DFT results

Within G₀W₀@HSE06 with spin-orbit coupling, SC16 GaAs in Pa-3 is found to have an E_inv (G0W0, negative for inverted bands) of -0.02 eV and an energy margin of the class assignment at the G0W0 level of 0.02 eV.
Nb3N2 in Immm (temperature: 60) was studied in HSE06, where its 4ph share of the total scattering rate of heat-carrying phonons at 60 K (HSE06 phonon BTE) equals 3.2 % and its phonon mean-free-path at a normalised accumulated thermal conductivity of 0.5 at 60 K (Peierls–Boltzmann equation, HSE06) equals 1086.0 nm.
Sn2Se3 in P-3m1 was studied in phonons alone in r2SCAN, at 300 K, where its electron λ_mfp (300 K, r2SCAN) equals 3.8 nm.
Within r2SCAN, the (100) surface of MnC6H2O4N2·2H2O in P-1 is found to have a surface energy of 0.14 J/m^2.
The (221) surface of Mg2Ni2Ga in C2/c (no spin) was studied in r2SCAN, where its surface energy equals 1.44 J/m^2.
Ba6SnNb4O18 in R-3m was studied in GLLB-SC, where its calculated GLLB-SC band gap equals 5.66 eV.
Zr2InC MAX phase in P63/mmc was studied in r2SCAN, where its electrical resistivity due to phonon scattering at room temperature along the least resistive direction equals 11.04 μΩ·cm.
Ga2GeSe in I-42d was studied in HSE06, where its κph at room temperature along the most thermally conductive direction, from the BTE at the HSE06 level equals 9.14 W/(m K).
Within Boltzmann equation in r2SCAN+rVV10, Zn2TeS in R3m is found to have a wave-like tunneling fraction of the lattice thermal conductivity at room temperature from the Boltzmann transport equation with r2SCAN of 1.00 %, a κph anisotropy ratio (max/min, 300 K, r2SCAN-BTE) of 1.13, a 300 K lattice thermal conductivity (LTC) in the lowest-κ direction from r2SCAN Boltzmann transport calculations of 9.54 W/(m K), a mean ratio of phonon line width to phonon frequency at room temperature (DFT-BTE, r2SCAN) of 2.20 % and an orientation-averaged phonon thermal conductivity at room temperature from r²SCAN Boltzmann transport calculations of 10.39 W/(m K).
Within r2SCAN, MgTi5O11 in Pnma is found to have a magnetic moment of 0.00 μB/atom.
YCoBC in P4/nmm was studied in r2SCAN, where its mean atomic volume equals 12.1 A^3/atom.
Within Meep, on r2SCAN, LaCuAl3 in I4mm is found to have a wire-grid polarizer extinction ratio at 365 nm of 29.5 dB and an optical transmission through the wire-grid polarizer (WGP) at 365 nm of 69 %.
Within r2SCAN+U, CaMnF6 in R-3 (remark: without scattering by spins) is found to have a κph,a (300 K, r2SCAN+U BTE) of 1.51 W/(m K), a r2SCAN+U phonon thermal conductivity in the b direction at room temperature from the Boltzmann transport equation of 1.51 W/(m K), a phonon thermal conductivity in the c direction at room temperature from the BTE with r2SCAN+U force constants of 2.19 W/(m K), a lattice thermal conductivity along the most conductive direction at room temperature (BTE, r2SCAN+U) of 2.19 W/(m K) and an average lattice thermal conductivity of the isotopically pure crystal at room temperature (BTE, r2SCAN+U) of 1.74 W/(m K).
Cu2InAlS4 in I-4 was studied in r2SCAN, where its calculated minimum direct band gap equals 1.17 eV.
Within r2SCAN, RbMn2S4 in P2/m is found to have a modulus of rigidity of 18 GPa and an E of 47 GPa.
Within r2SCAN, CaBi3O6 in R-3 is found to have a polarised reflectance contrast ΔR at 633 nm of 6 points and a red-green coordinate a* minus yellow-blue coordinate b* of -2.7.
Co4Ga3Ge in Im-3m was studied in r2SCAN, where its ΔEf equals -0.12 eV atom⁻¹.
Ag5InSn in P21/m was studied in r2SCAN, where its ΔEf equals -0.01 eV atom⁻¹.
Within r2SCAN, the (114) surface of Y2Ge5 in Pmmn is found to have a work function of 3.72 eV.
Sr2Au3Zn2 in Cmcm was studied in revTPSS, where its ΔEf equals -0.47 eV atom⁻¹.
Ca4Nb25O40 in P2/m was studied in r2SCAN, from the optical spectrum, where its free-carrier plasma energy equals 1.83 eV.
NaBa6 in P-1 was studied in r2SCAN, where its bulk elastic modulus equals 8 GPa.
FeCr(PO4)2 in P21/m was studied in r2SCAN+U, where its modulus of rigidity equals 61 GPa and its E equals 145 GPa.
Within time-dependent r2SCAN, FeSiB in C2/m is found to have a main EELS peak energy (TDDFT) of 23.0 eV.